Calculated properties

EV93 gives thulium oxyselenide (space group P-3m1) a magnetic moment of 0.77 μB per atom. MS-PBEl gives SnTaBa2O6 (space group P4/mmm) a formation energy of -2.50 eV per atom. PET-OMat-S (machine-learned potential) gives LaCoGa6 (space group P4/mmm) (remark: without LO-TO splitting) a highest zone-center phonon of 242 cm⁻¹. SevenNet-0 (machine-learned potential) predicts that NiInSb (space group F-43m) has a shear modulus (Hill average) of 17.04 GPa, a Young's modulus (Hill average) of 47.98 GPa, an elastic constant C11 of 121.1 GPa, an elastic constant C12 of 69.39 GPa, an elastic constant C44 of 12.82 GPa and a Poisson's ratio (Hill average) of 0.408. BEEF-vdW predicts that CdLaPS (space group R-3m) has a hole mass (harmonic mean over directions) of 0.870 m_e, a shear modulus (Hill average) of 25.50 GPa, a Young's modulus (Hill average) of 66.34 GPa, an elastic constant C11 of 91.99 GPa and an elastic constant C12 of 47.63 GPa. LDA predicts that C20H20S2 (space group P-1) (external pressure of 2 GPa) (remark: doubtful) has a hole mass (harmonic mean over directions) of 2.502 m_e. rVV10 gives FeHfH (space group Pmma) a magnetic moment of 0.32 μB per atom. optB88-vdW gives HgZn2SSe2 (space group Cmc2_1) a computed smallest direct gap of 0.580 eV.